When rhombohedral In3WO6 in R-3 is calculated with r2SCAN+U, the mean atomic volume is 13 Å^3/atom.

We ran r2SCAN+rVV10 on AuSbS3 in P21/m and found that its mean atomic volume is 23 Å^3/atom.

We ran r2SCAN on orthorhombic SrCr3Ga5 in Pnma and found that its mean atomic volume is 18 Å^3/atom.

When tetragonal SrMn2Co2Al2Sn2 in P4mm is calculated with r2SCAN, the mean atomic volume is 18 Å^3/atom.

When orthorhombic ordered Mg0.5Hg0.5Se in Pmn2_1 is calculated with r2SCAN+rVV10, the mean atomic volume is 27 Å^3/atom.

When NaAgPdSe2 in Cmc21 is calculated with r2SCAN+rVV10, the mean atomic volume is 20 Å^3/atom.

We ran HSEsol on Ba2SbI in R-3m and found that its mean atomic volume is 45 Å^3/atom.

When tetragonal Ni2Pd3 in I4/mmm is calculated with r2SCAN, the mean atomic volume is 13 Å^3/atom.